Within ωB97M-V//r²SCAN+rVV10, the reaction O-H* + Hf(MeCp)2Me(OMe) → O-Hf(MeCp)2(OMe)* + CH4 (first ligand exchange) on hydroxylated monoclinic HfO2(-111) with 2.3 terminal and 2.3 bridging OH/nm² (1.31 nm² cell) (remark: not checked against measurements; other bonds change too) is found to have a reaction energy (from the separated reactants to the separated products) of -2.85 eV, a reaction energy (from the separated reactants to the adsorbed products, before desorption) of -3.25 eV and a desorption energy of the gaseous product of 0.40 eV.
Within RPBE//rev-vdW-DF2, the step in which adsorbed CCHCHCHCCH2CH2CO and adsorbed O react to give adsorbed CCHCHCHCCHCH2CO and adsorbed OH on Rh(111) (remark: not checked against measurements) is found to have a reaction energy (each species adsorbed separately) of 0.43 eV.
The reaction Mo(cht)(CO)3 → Mo(cht)(CO)3* (between the inhibitors; Mo(cht)(CO)3 = tricarbonyl(cycloheptatriene)molybdenum) at a full inhibitor layer of trimethoxy(propyl)silane (bound by Si(nPr)(OMe)3 → SiC5H13O2* + CH2O* + ½ H2; 2.0 per nm²) on clean Mo(110) surface (1.54 nm² cell) was studied in optB88-vdW//r²SCAN+rVV10 (remark: not checked against measurements; the inhibitors move aside, over an unknown barrier), where its reaction energy (from the separated reactants to the adsorbed products) equals -2.00 eV.
The reaction O-H* + O-Mg(C5H5)* → (O)2Mg* + CpH (later ligand exchange; following O-H* + MgCp2 → O-Mg(C5H5)* + CpH; the grafted Mg is bonded to one O and two OH of the surface) on hydroxylated α-Al2O3 substrate, (0001) face, bridging OH site density 15.3 nm⁻² (1.37 nm² cell) was studied in rev-vdW-DF2//r²SCAN+rVV10 (remark: not checked against measurements), where its reaction energy (to the separated products) equals 1.45 eV, its reaction energy (to the adsorbed products, before desorption) equals 0.66 eV and its desorption energy of the gaseous product equals 0.80 eV.
Within rev-vdW-DF2//r²SCAN+rVV10, the reaction CCTBA → C12H9Co2O6* + H* (by C-H scission; CCTBA = dicobalt hexacarbonyl tert-butylacetylene) on bare Ru(0001) (1.01 nm² cell) (remark: not checked against measurements) is found to have a reaction energy (from the separated reactants to the adsorbed products) of -6.85 eV.
Within optB88-vdW//rev-vdW-DF2, the reaction AlClF* → AlCl* + F* on Al-terminated RuAl(100) (remark: this method puts whole depositions too far uphill) is found to have a reaction energy (each species adsorbed separately) of 0.36 eV.
Within RPBE//rev-vdW-DF2, the reaction CH3CCCCH2* → CH3CC* + CH2C* on Al/Rh-terminated RhAl(110) (remark: not checked against measurements) is found to have a reaction energy (each species adsorbed separately) of 0.48 eV.
The reaction SbH3(g) → SbH2* + H* (dissociative adsorption) at two neighbouring rebonded atoms at a step's foot (bare Si and bare Si) on clean Si(001)-(2×1) terraces separated by rebonded SB steps (4.73 nm² cell) was studied in HSE06-D3(BJ)//r²SCAN+rVV10 (remark: not checked against measurements; a structure isn't fully relaxed; the steps were kept buckled, though a level form with spins is lower in some methods), where its reaction energy (from the separated reactants to the product) equals -2.93 eV.
Within r²SCAN+rVV10//rev-vdW-DF2, the reaction Ni(EtCp)2* + H* → Ni(EtCp)* + EtCpH* on Ni/Si-terminated NiSi(111) (EtCpH: 1-ethylcyclopentadiene) (remark: this method puts whole depositions too far uphill) is found to have a reaction energy (each species adsorbed separately) of -2.52 eV.
The reaction O-H* + TiCl4 → O-TiCl3* + HCl (first ligand exchange) on a-InGaZnO4 with 6.9 OH/nm² (1.16 nm² cell) was studied in HSE06-D3(BJ)//r²SCAN+rVV10 (remark: not checked against measurements; one patch of a glass that a learned potential made), where its reaction energy (from the separated reactants to the separated products, at the best site found) equals -1.31 eV.
Within optB88-vdW//rev-vdW-DF2, the reaction CH2CN* → CH2* + CN* on Co/Si-terminated CoSi(100) (remark: not checked against measurements) is found to have a reaction energy (each species adsorbed separately) of 0.33 eV.
*H2O → *OH + *H on t-MoSi2(112) (tetragonal phase, Si-terminated) was studied in RPBE//rev-vdW-DF2 (remark: not checked against measurements), where its reaction energy (each species adsorbed separately) equals -1.43 eV.